Calculated properties

1. TaBO4 [I41/amd]: DFT (r2SCAN) bulk modulus 299 GPa
2. GdMnGe2O7 [Cmme]: r2SCAN+U bulk modulus 150 GPa
3. Au2Ga3Pd [#26]: DFT (r2SCAN) bulk modulus 118 GPa
4. AgCaSn [#187]: DFT (r2SCAN) bulk modulus 53 GPa
5. Hf3O3N2 [Cmcm]: r2SCAN+rVV10 bulk modulus 198 GPa
6. CuGe4Hf2 [#63]: DFT (PBEsol) bulk modulus 130 GPa
7. Hf7TiO16 [P-1]: DFT (r2SCAN) bulk modulus 203 GPa
8. LaOSbZn [#129]: DFT (r2SCAN) bulk modulus 66 GPa
9. GdLiO2 [#62]: DFT (r2SCAN) bulk modulus 119 GPa
10. Hf5CuSb3 [P63/mcm]: DFT (r2SCAN) bulk modulus 133 GPa
11. Bi24O41V2 [#16]: DFT (r2SCAN) bulk modulus 56 GPa
12. Li4TiS4 [I-42m]: DFT (r2SCAN) bulk modulus 27 GPa
13. GaNdSb2 [#122]: r2SCAN+rVV10 bulk modulus 68 GPa
14. AlNi2Sc [#225]: DFT (PBEsol) bulk modulus 145 GPa
15. In2SSe2 [#109]: DFT (r2SCAN) bulk modulus 19 GPa
16. CaGe(PO4)2 [C2/c]: DFT (r2SCAN) bulk modulus 92 GPa
17. FeLaRhSi2 [#129]: DFT (r2SCAN) bulk modulus 117 GPa
18. AlNaS2 [#122]: DFT (r2SCAN) bulk modulus 39 GPa
19. zinc-blende mercury telluride: DFT (PBEsol) bulk modulus 42 GPa [measured: bulk modulus = 47.59 GPa]
20. Cd2MnTe3 [#156]: DFT (r2SCAN) bulk modulus 40 GPa
21. CoCuSc2Sn2 [#115]: DFT (r2SCAN) bulk modulus 90 GPa
22. Ga3LiMg3 [#12]: DFT (r2SCAN) bulk modulus 47 GPa
23. Ag10O13Si4 [#2]: r2SCAN+D4 bulk modulus 83 GPa
24. MgCu2-type Pt2Sr: DFT (r2SCAN) bulk modulus 131 GPa
25. H2Nb2Os [#139]: DFT (r2SCAN) bulk modulus 232 GPa
26. La4N4OZr [#166], no spin: DFT (r2SCAN) bulk modulus 150 GPa
27. In2Si2O7 [P21/c]: DFT (r2SCAN) bulk modulus 157 GPa
28. AsNiZr2 [#11]: r2SCAN+rVV10 bulk modulus 155 GPa
29. LaRuSi3 [#107]: DFT (PBEsol) bulk modulus 126 GPa
30. MnNi2Te3 [#11]: r2SCAN+rVV10 bulk modulus 31 GPa
31. sulfur trioxide (SO3) [#14]: r2SCAN+rVV10 bulk modulus 17 GPa
32. N3PSn [#4]: DFT (r2SCAN) bulk modulus 78 GPa